Crystal	Symmetry	System	Theory	Result	experiment
barium neodymium vanadium oxide (BaNdV$_{2}$O$_{5}$)	P4/mmm, no. 123	on the lattice of BaNdMn2O5	PBEsol+SOC	magnetic moment per atom 0.4 μ_B/atom	-
tantalum vanadium tungsten nitride (Ta$_{2}$VWN$_{4}$)	P3m1, no. 156	-3.6% biaxial strain in the (0001) plane	DFT (PBEsol)	density of states N(E) averaged over approximately E$_{F}$ ± 0.2 eV 0.228 states/eV per atom; energy difference ΔE with respect to the unstrained lattice 68.51 meV per atom; avg. in-plane stress (+ = tension) -32.55 GPa	-
LaTa2Ge2	I4/mmm	-1.5% biaxial strain in the (100) plane	PET-OMAD-S (machine-learned potential)	energy difference ΔE with respect to the unstrained lattice 1.535 meV per atom; avg. in-plane stress (+ = tension) -0.785 GPa	-
Ga4BN4As	R3m	at 2 GPa	MS1	density of states N(E) averaged over approximately E$_{F}$ ± 0.2 eV 0.116 states/eV per atom	-
C$_{10}$H$_{6}$S$_{2}$	P-1, no. 2	-	HSE06+D3	calculated energy gap 3.3 eV	-
Ga4Al2P3As3	Pm	+1.2% uniaxial strain along [100]	PBEsol+D3(BJ)	hole effective mass (harmonic mean over directions) 0.185 mₑ	-
tin telluride (SnTe$_{2}$)	Pa-3, no. 205	+1.5% biaxial strain in the (111) plane	r2SCAN+SOC	calculated energy gap 0.0 eV	-
intermetallic IrNi$_{4}$Ag$_{3}$	P3m1, no. 156	-	DFT (PBEsol)	magnetic moment per atom 0.4 μ_B/atom	-
bcc Ta	-	-	r2SCAN meta-GGA	mass per unit volume 16.56 g cm⁻³; mean nearest-neighbour (NN) spacing 2.867 Å; a 3.311 Å; minimum pair distance r$_{min}$ around Ta sites 2.867 Å	density = 16.6 g/cm³ (bulk), a = 3.303 Å (293 K, X-ray diffraction)
intermetallic Ir$_{5}$Ag	P4/mmm, no. 123	-	r2SCAN meta-GGA	average volume per atom 15 Å3/atom	-
C10H4Br2N4S4	P21/c	at 2 GPa	r2SCAN+rVV10	electron effective mass m* 1.55 mₑ	-
aluminum indium phosphide (AlIn$_{5}$P$_{6}$)	P31m, no. 157	-	PET-MAD-S 1.6 (machine-learned potential)	lowest q = 0 optical phonon frequency ν$_{opt}$ (minus sign if imaginary) 58.89 cm⁻¹	-